Ba₂BiO₆Sr (P2₁/c, #14) | r²SCAN | nearest-neighbour Bi–O distance 2.10 angstrom | nearest-neighbour Sr–O distance 2.43 angstrom | nearest-neighbour Ba–O distance 2.69 angstrom
CaIrO3-type CoF₃Na | r2SCAN+U | energy above the ground-state hull 15 meV atom⁻¹ | theoretical density 4.05 g/cm³